Task: estimate the DFT-PBEsol result for triclinic Pd2SiGeS8 in P-1 (remark: doubtful: it includes the strain energy of another functional's geometry).
Answer: ΔH_mix relative to PdSiS4 (C2/m) and PdGeS4 (C2/m) 1.987 meV per atom

Q: What does DFT-PBEsol give for Tl2Ga2AlSb5 in R3m?
A: The D(E) averaged from about 0.2 eV below to about 0.2 eV above EF is 0.073 states/eV per atom.

Q: What does DFT-PBEsol give for trigonal GaKPH in P3m1 (remark: without LO-TO splitting)?
A: The maximum zone-center phonon frequency (no LO-TO splitting) is 1574 1/cm.

Q: What does DFT-PBEsol give for rhombohedral RhRbSe2 in R3m?
A: The volume is 23.5 Å3/atom.

Task: estimate the DFT-r2SCAN result for tetragonal Sc2Te in I4/mmm (under biaxial strain of +3% in the (001) plane, other dimensions fixed) (remark: without LO-TO splitting).
Answer: maximum zone-center phonon frequency (no LO-TO splitting) 264 1/cm

Task: estimate the AM05 result for trigonal Nb2Ta2CN in P3m1 (-2% (11-20) biaxial strain).
Answer: D(E) averaged from about 0.2 eV below to about 0.2 eV above EF 0.358 states/eV per atom, strain-induced change in total energy 18.73 meV per atom and mean in-plane stress (negative in compression) -11.37 GPa

Task: estimate the DFT-r2SCAN result for trigonal V2SnBaO8 in P-3m1 (remark: without LO-TO splitting).
Answer: maximum zone-center phonon frequency (no LO-TO splitting) 983 1/cm

Task: estimate the DFT-HSE06 result for trigonal Nb4Ti2CN5 in P3m1.
Answer: magnetic moment per atom 0.12 μB per atom

Task: estimate the PET-OMat-S (machine-learned potential) result for orthorhombic Pb3Ge5 in Amm2 (under biaxial strain of +2.25% in the (010) plane, other dimensions fixed) (remark: doubtful: it relaxed to a cell whose proportions differ from the given one's by over 8%).
Answer: strain-induced change in total energy 7.704 meV per atom and mean in-plane stress (negative in compression) 1.660 GPa

Q: What does DFT-HSE06 give for A15 V3As in Pm-3n?
A: The lowest q = 0 optical phonon frequency ν_opt (minus sign if imaginary) is 157.0 1/cm.

Task: estimate the DFT-HSE06 result for hexagonal Ti6SeO5 in P-62m.
Answer: calculated E_gap 0.00 eV

Q: What does r2SCAN+rVV10 give for orthorhombic CuNi in Pmma (lattice fixed to that of PtCu)?
A: The magnetic moment per atom is 0.29 μB per atom.

Task: estimate the PET-OMat-S+D3(BJ) (machine-learned potential) result for monoclinic Ga4In2AsP3Sb2 in C2 (lattice fixed to that of In2Al4AsP3Sb2) (remark: without LO-TO splitting).
Answer: maximum zone-center phonon frequency (no LO-TO splitting) 332 1/cm

Task: estimate the optPBE-vdW result for cubic ZnCuHfMg in F-43m (remark: without LO-TO splitting).
Answer: maximum zone-center phonon frequency (no LO-TO splitting) 255 1/cm

Q: What does SevenNet-l3i5 (machine-learned potential) give for Si5C3Sn2 in Imm2?
A: The θD from the mean sound velocity is 348.6 K.

Q: What does DFT (LDA) give for tetragonal GaBN2 in P-4m2?
A: The volume is 8.4 Å3/atom.